Computed values

r2SCAN+rVV10 run on Si(111), with one OH on each top Si atom, band of the torsion of OH bonded to Si (mixed with the motion of the slab's own bonds; 6 modes per cell), 1.2 nm² cell (remark: not checked against measurements; this method's intensities are noisy on Si and Ge, and weak ones by twofold or more; an idealized termination) finished: infrared intensity (per cell, field normal to the surface) = 0.0 km/mol
transition-state theory on r2SCAN+rVV10 run on amorphous HfO2 with 6.7 OH/nm², reaction [C5HF6O2]* + Hf(NMe2)4 → NMe2* + [C5HF6O2]Hf(NMe2)3* (Hf(NMe2)4 = tetrakis(dimethylamido)hafnium) at a full inhibitor layer of hexafluoroacetylacetone (enol) (bound by Hhfac + OH* → C5HO2F6* + H2O; 2.5 per nm²), A = 1.19 nm², P = 10 Pa (remark: not checked against measurements; from a constrained structure, not a true saddle; one patch of a glass that a learned potential made; the final products' energy is unknown; with estimated vibrations) finished: log10 of the net rate per site in s⁻¹, ignoring competing reactions (150 °C) = -38.5, log10 of the net rate per site in s⁻¹, ignoring competing reactions (250 °C) = -32.4, log10 of the net rate per site in s⁻¹, ignoring competing reactions (350 °C) = -28.2
r2SCAN+rVV10//rev-vdW-DF2 run on reaction Mo((CH3)3CN)2(CH3NCH2)(N(CH3)2)* → Mo((CH3)3CN)2(N(CH3)2)* + CH3NCH2* on Si-terminated tetragonal MoSi2(112) (remark: this method puts whole depositions too far uphill) finished: reaction energy (each species adsorbed separately) = -1.30 eV
harmonic transition-state theory on RPBE//rev-vdW-DF2 run on H abstraction from adsorbed SiHOC(CH3)(CHC(CH3)(O)), giving SiOC(CH3)(CHC(CH3)(O))* + H*, on Mo(110) finished: log10 of the forward rate constant in s⁻¹ (200 °C) = 9.4, log10 of the forward rate constant in s⁻¹ (300 °C) = 10.0, log10 of the forward rate constant in s⁻¹ (400 °C) = 10.4, log10 of the backward rate constant in s⁻¹ (300 °C, per site at unit coverages) = 9.4
r2SCAN + T-matrix and Boltzmann transport run on indium gallium zinc oxide (space group R3m, rhombohedral), B on the In site (B_In), ordered structure, neutral defect, B relaxed off-site, resembling an interstitial–vacancy pair, defect concentration 1×10²⁰ cm⁻³ (remark: this method missed its lab check; the real, disordered material conducts heat much less well) finished: mean phonon-defect scattering rate (0.5 THz) = 0.12 ns⁻¹, mean phonon-defect scattering rate (1 THz) = 1.8 ns⁻¹, mean phonon-defect scattering rate (1.5 THz) = 9.8 ns⁻¹, mean phonon-defect scattering rate (2 THz) = 29 ns⁻¹, mean phonon-defect scattering rate (3 THz) = 87 ns⁻¹, mean phonon-defect scattering rate (4 THz) = 130 ns⁻¹
HISS run on alpha-quartz SiO2 (space group P3221), As on Si's site next to a vacancy of O, net spin 1 μB at charge +2 and 0 μB at charge +1, in a metastable form at charge +2 (remark: such values missed their lab check) finished: relaxation energy (charge +2, from the geometry of charge +1) = 1.37 eV, Huang Rhys factor (charge +2, from the geometry of charge +1) = 39, effective phonon energy (charge +2, along the +2/+1 configuration coordinate) = 29 meV, relaxation energy (charge +1, from the geometry of charge +2) = 1.70 eV, Huang Rhys factor (charge +1, from the geometry of charge +2) = 43, effective phonon energy (charge +1, along the +2/+1 configuration coordinate) = 34 meV
RPBE run on C2H2 on Ru(0001) with one hcp-hollow O per four surface Ru atoms in a (2×2) arrangement, coverage 0.99 × 10¹⁴ cm⁻², molecular state finished: shortest bond from adsorbate C to surface Ru = 2.05 Å
PW6B95-D3(BJ)//ωB97X-D3(BJ) run on the gas-phase ligand exchange ReF6 + Al(CH3)3 → Re(CH3)F5 + Al(CH3)2F (remark: not checked against measurements; strong spin-orbit coupling is left out) finished: activation enthalpy at 298 K (from separated reactants, doublet path) = 9.9 kJ/mol
RPBE-D3//r2SCAN+rVV10 run on C2H2 on H-terminated Si0.5Ge0.5(100)-(2×1), with one H per dimer atom, coverage 0.82 per nm², reacted: 1 of its C on 1 Ge, 1 of its C on 1 Si, inserted into a surface bond, and in the surface 1 Ge-Si bond opened (remark: not checked against measurements; one random arrangement of the alloy; other products may be lower) finished: reactive adsorption energy from the gas (negative if exothermic) = -1.72 eV
PBEsol run on NiSi2 (space group Fm-3m), antisite disorder, long-range order parameter 0.50, where 1 is ordered and 0 random (remark: a cell changed shape, which a film might not allow; not fully relaxed) finished: shortest distance from Ni to the nearest Ni = 2.34 Å, shortest distance from Ni to the nearest Si = 2.17 Å, shortest distance from Si to the nearest Si = 2.29 Å
r2SCAN+rVV10 run on SiOCN (amorphous, 11 at% H, model formula Si40O40N18C10H14), reaction Si-N + H2 → Si-H + H-N of one molecule with one Si-N bond, at one 1.75 Å bond picked for a low product, with the attacked Si bonded to 2 O and 2 N, and the leaving N to 3 Si at angles of 125° and 126° to the bond, with the molecule beside it, before it reacts (remark: the glass is a bond-switching model) finished: distance from the attacked Si to the leaving N = 1.75 Å, distance from the attacked Si to the molecule's attacking H = 4.06 Å, distance from the molecule's attacking H to the transferred H = 0.75 Å, distance from the leaving N to the transferred H = 3.33 Å
harmonic transition-state theory on rev-vdW-DF2 run on TiCl4* + SiI3* -> TiCl3* + SiClI3* on Si-terminated C54-TiSi2 (111) (remark: this method missed its lab check on barriers; further bonds break past the saddle) finished: log10 of the forward rate constant in s⁻¹ (200 °C, per site at unit coverages) = 3.7, log10 of the forward rate constant in s⁻¹ (300 °C, per site at unit coverages) = 5.5, log10 of the forward rate constant in s⁻¹ (400 °C, per site at unit coverages) = 6.7, log10 of the backward rate constant in s⁻¹ (300 °C, per site at unit coverages) = 13.1